* YSrF5 [C2/c]: r²SCAN shifted to the HSE06 gap static index of refraction (electronic only) 1.52, optical dielectric constant 2.31, real part of the complex refractive index at 589 nm 1.53, Δn(λ → ∞) 0.020, double refraction for 589 nm light 0.021, Abbe number 100
* Li5PSe4F2 [Amm2]: r²SCAN shifted to the HSE06 gap static index of refraction (electronic only) 2.14, optical dielectric constant 4.58, real part of the complex refractive index at 589 nm 2.27, Δn(λ → ∞) 0.087, double refraction for 589 nm light 0.148, absorption threshold for vertical transitions at α = 1 μm⁻¹ 2.74 eV
* C10H8N2O [P-1]: r²SCAN+rVV10 shifted to the HSE06 gap static index of refraction (electronic only) 1.86, optical dielectric constant 3.48, real part of the complex refractive index at 589 nm 1.98, Δn(λ → ∞) 0.635, double refraction for 589 nm light 0.852, absorption threshold for vertical transitions at α = 1 μm⁻¹ 3.25 eV
* Li2Sn(BO3)2 [P-3]: r²SCAN+rVV10 shifted to the HSE06 gap static index of refraction (electronic only) 1.67, optical dielectric constant 2.79, real part of the complex refractive index at 589 nm 1.69, Δn(λ → ∞) 0.066, double refraction for 589 nm light 0.070, Abbe number 59
* Eu(OH)Br·2H2O [P4/nmm]: r²SCAN+rVV10 shifted to the HSE06 gap static index of refraction (electronic only) 1.73, optical dielectric constant 2.98, real part of the complex refractive index at 589 nm 1.75, Δn(λ → ∞) 0.020, double refraction for 589 nm light 0.024, Abbe number 36
* PbS [I4/mmm]: r²SCAN+rVV10 shifted to the HSE06 gap static index of refraction (electronic only) 3.19, optical dielectric constant 10.2, real part of the complex refractive index at 589 nm 4.02, Δn(λ → ∞) 0.434, double refraction for 589 nm light 0.827, absorption threshold for vertical transitions at α = 1 μm⁻¹ 2.03 eV [measured: PbS (Fm-3m): refractive index = 4.2, electronic permittivity = 17 (298 K)]
* GeAs2O7 [P-1]: r²SCAN shifted to the HSE06 gap static index of refraction (electronic only) 1.74, optical dielectric constant 3.03, real part of the complex refractive index at 589 nm 1.76, Δn(λ → ∞) 0.029, double refraction for 589 nm light 0.031, Abbe number 48
* Ni2Ba2ClF7 [P21/m]: r²SCAN+U shifted to the HSE06 gap static index of refraction (electronic only) 1.62, optical dielectric constant 2.61, real part of the complex refractive index at 589 nm 1.63, Δn(λ → ∞) 0.046, double refraction for 589 nm light 0.051, Abbe number 62
* Co2Na5O5 [C2/c]: r²SCAN+U shifted to the HSE06 gap static index of refraction (electronic only) 1.79, optical dielectric constant 3.21, real part of the complex refractive index at 589 nm 1.87, Δn(λ → ∞) 0.115, double refraction for 589 nm light 0.162, Abbe number 12
* IrH7F12 [C2/m]: r²SCAN+rVV10 shifted to the HSE06 gap static index of refraction (electronic only) 1.53, optical dielectric constant 2.35, real part of the complex refractive index at 589 nm 1.55, Δn(λ → ∞) 0.044, double refraction for 589 nm light 0.053, absorption threshold for vertical transitions at α = 1 μm⁻¹ 3.10 eV
* SrHfTe3 [C2/m]: r²SCAN+rVV10 shifted to the HSE06 gap static index of refraction (electronic only) 2.86, optical dielectric constant 8.18, real part of the complex refractive index at 589 nm 4.17, Δn(λ → ∞) 0.270, double refraction for 589 nm light 1.279, absorption threshold for vertical transitions at α = 1 μm⁻¹ 1.96 eV
* CaAs2F12 [I-42d]: r²SCAN shifted to the HSE06 gap static index of refraction (electronic only) 1.36, optical dielectric constant 1.85, real part of the complex refractive index at 589 nm 1.37, Δn(λ → ∞) 0.010, double refraction for 589 nm light 0.010, Abbe number 100
* Ti2MnO4 [I41/a]: r²SCAN+U shifted to the HSE06 gap static index of refraction (electronic only) 2.17, optical dielectric constant 4.71, real part of the complex refractive index at 589 nm 2.43, Δn(λ → ∞) 0.004, double refraction for 589 nm light 0.027, absorption threshold for vertical transitions at α = 1 μm⁻¹ 2.03 eV
* C4H4CuO6 [P21212]: r²SCAN+rVV10 shifted to the HSE06 gap static index of refraction (electronic only) 1.68, optical dielectric constant 2.82, real part of the complex refractive index at 589 nm 1.70, Δn(λ → ∞) 0.166, double refraction for 589 nm light 0.179, Abbe number 46
* Ga2BiTe4 [I4/m]: r²SCAN+rVV10 shifted to the HSE06 gap static index of refraction (electronic only) 3.49, optical dielectric constant 12.2, real part of the complex refractive index at 589 nm 3.90, Δn(λ → ∞) 0.341, double refraction for 589 nm light 0.522, absorption threshold for vertical transitions at α = 1 μm⁻¹ 1.17 eV
* K2Cd(SeO4)2·2H2O [P-1]: r²SCAN shifted to the HSE06 gap static index of refraction (electronic only) 1.63, optical dielectric constant 2.64, real part of the complex refractive index at 589 nm 1.64, Δn(λ → ∞) 0.021, double refraction for 589 nm light 0.022, Abbe number 54
* MgPt3O6 [Cmmm]: r²SCAN shifted to the HSE06 gap static index of refraction (electronic only) 2.96, optical dielectric constant 8.75, real part of the complex refractive index at 589 nm 2.85, Δn(λ → ∞) 0.475, double refraction for 589 nm light 0.458, absorption threshold for vertical transitions at α = 1 μm⁻¹ 1.52 eV
* C12H12CoN4O4 [C2/c]: r²SCAN+rVV10 shifted to the HSE06 gap static index of refraction (electronic only) 1.72, optical dielectric constant 2.96, real part of the complex refractive index at 589 nm 1.75, Δn(λ → ∞) 0.170, double refraction for 589 nm light 0.185, Abbe number 29
* C14H10CoN6O4 [Cc]: r²SCAN+rVV10 shifted to the HSE06 gap static index of refraction (electronic only) 1.68, optical dielectric constant 2.82, real part of the complex refractive index at 589 nm 1.71, Δn(λ → ∞) 0.124, double refraction for 589 nm light 0.131, Abbe number 34
* Li2V2O11P2 [P21212]: r²SCAN shifted to the HSE06 gap static index of refraction (electronic only) 1.87, optical dielectric constant 3.50, real part of the complex refractive index at 589 nm 1.95, Δn(λ → ∞) 0.103, double refraction for 589 nm light 0.161, Abbe number 13
* VFeO4 [I-4]: r²SCAN+U shifted to the HSE06 gap static index of refraction (electronic only) 1.79, optical dielectric constant 3.20, real part of the complex refractive index at 589 nm 1.87, Δn(λ → ∞) 0.009, double refraction for 589 nm light 0.012, Abbe number 13
* La6Ge2RuS14 [P3]: r²SCAN shifted to the HSE06 gap static index of refraction (electronic only) 2.57, optical dielectric constant 6.62, real part of the complex refractive index at 589 nm 2.77, Δn(λ → ∞) 0.056, double refraction for 589 nm light 0.093, absorption threshold for vertical transitions at α = 1 μm⁻¹ 2.25 eV
* Rb2TiCl5F [I4mm]: r²SCAN+rVV10 shifted to the HSE06 gap static index of refraction (electronic only) 1.81, optical dielectric constant 3.26, real part of the complex refractive index at 589 nm 1.87, Δn(λ → ∞) 0.066, double refraction for 589 nm light 0.084, Abbe number 16
* MnF3·3H2O [P21/c]: r²SCAN+U+rVV10 shifted to the HSE06 gap static index of refraction (electronic only) 1.47, optical dielectric constant 2.15, real part of the complex refractive index at 589 nm 1.48, Δn(λ → ∞) 0.043, double refraction for 589 nm light 0.050, Abbe number 40
* NaLaW2O8 [I-4]: r²SCAN shifted to the HSE06 gap static index of refraction (electronic only) 1.97, optical dielectric constant 3.90, real part of the complex refractive index at 589 nm 2.01, Δn(λ → ∞) 0.036, double refraction for 589 nm light 0.038, Abbe number 37 [measured: NaLaW2O8 (I41/a): refractive index = 1.95 (single crystal, approximate, 1% Nd-doped laser crystal)]
* NaYSe2O6 [Pna21]: r²SCAN shifted to the HSE06 gap static index of refraction (electronic only) 1.81, optical dielectric constant 3.28, real part of the complex refractive index at 589 nm 1.84, Δn(λ → ∞) 0.114, double refraction for 589 nm light 0.122, Abbe number 39
* InRb2CsP2 [Ibam]: r²SCAN+rVV10 shifted to the HSE06 gap static index of refraction (electronic only) 2.52, optical dielectric constant 6.37, real part of the complex refractive index at 589 nm 2.90, Δn(λ → ∞) 0.133, double refraction for 589 nm light 0.195, absorption threshold for vertical transitions at α = 1 μm⁻¹ 1.48 eV
* PuBa5N4F2 [Amm2]: r²SCAN shifted to the HSE06 gap static index of refraction (electronic only) 2.36, optical dielectric constant 5.57, real part of the complex refractive index at 589 nm 2.65, Δn(λ → ∞) 0.055, double refraction for 589 nm light 0.160, absorption threshold for vertical transitions at α = 1 μm⁻¹ 2.15 eV
* SnCdTl2O6 [R3]: r²SCAN shifted to the HSE06 gap static index of refraction (electronic only) 2.32, optical dielectric constant 5.38, real part of the complex refractive index at 589 nm 2.57, Δn(λ → ∞) 0.091, double refraction for 589 nm light 0.069, absorption threshold for vertical transitions at α = 1 μm⁻¹ 1.60 eV
* Sr2LaPuO6 [P21/c]: r²SCAN shifted to the HSE06 gap static index of refraction (electronic only) 1.97, optical dielectric constant 3.89, real part of the complex refractive index at 589 nm 2.01, Δn(λ → ∞) 0.024, double refraction for 589 nm light 0.026, Abbe number 32
* GaMo4Te8 [F-43m]: r²SCAN+rVV10 shifted to the HSE06 gap static index of refraction (electronic only) 3.93, optical dielectric constant 15.4, real part of the complex refractive index at 589 nm 4.47, absorption threshold for vertical transitions at α = 1 μm⁻¹ 0.78 eV, calculated blueshift of the absorption onset from the bandgap 0.03 eV, absorption threshold for vertical transitions at α = 10 μm⁻¹ 1.84 eV
* Na2ZnPo2 [Ibam]: r²SCAN+rVV10 shifted to the HSE06 gap static index of refraction (electronic only) 2.73, optical dielectric constant 7.44, real part of the complex refractive index at 589 nm 3.21, Δn(λ → ∞) 0.132, double refraction for 589 nm light 0.181, absorption threshold for vertical transitions at α = 1 μm⁻¹ 1.64 eV